Computed values

the MgZnO2 (11-20) surface [R-3m, no. 166] (thickness t = 9.1 Å) was studied in PBE+D3(BJ) (remark: doubtful: it includes the strain energy of another functional's geometry), where its specific surface energy equals 2.1 J m-2.

the Li2RuSb2 (010) surface [Cmcm, no. 63] (thickness t = 21.0 Å) was studied in PET-OMAD-S (machine-learned potential), where its specific surface energy equals 0.2 J m-2.

the Li9Bi2Sb (001) surface [Immm, no. 71] (thickness t = 14.0 Å) was studied in optB88-vdW (remark: doubtful: it includes the strain energy of another functional's geometry), where its specific surface energy equals 0.6 J m-2.

the YSc2In2N5 (110) surface [C2/m, no. 12] (thickness t = 9.4 Å) was studied in DFT-PBEsol (remark: doubtful: it includes the strain energy of another functional's geometry), where its specific surface energy equals 2.0 J m-2.